RbAuUSe3 (Cmcm), U 4f core level, reference: uranium, in space group 63 by DFT (r2SCAN) → core-electron binding energy (CEBE) measured from the Fermi level 375.42 eV, shift in binding energy -1.98 eV, initial-state term of the binding energy shift ΔE$_{B}$ -0.96 eV, final-state screening contribution to the chemical shift -1.03 eV
tetragonal PbSe$_{2}$ (I4/mcm), Pb 4f photoelectron line, reference: lead, in space group 225 by DFT (r2SCAN) → core-electron binding energy (CEBE) measured from the Fermi level 137.59 eV, shift in binding energy 0.69 eV, initial-state term of the binding energy shift ΔE$_{B}$ 0.14 eV, final-state screening contribution to the chemical shift 0.55 eV